Computed values

formula	symmetry	theory	result	expt.
bcc Fe	Im-3m	HSE06	density of states N(E) averaged over approximately E$_{F}$ ± 0.2 eV 0.483 states/eV per atom; degree of spin polarisation around E$_{F}$ -62.53 %; largest local magnetic moment (spin contribution) 2.936 Bohr magnetons	ordered moment 2.18 μB (for Fe, net of 3d and 4s parts, neutron diffraction)
monoclinic NbVS$_{4}$	C2/m	r²SCAN+D3(BJ)	magnetization M 0.31 μ_B/atom	-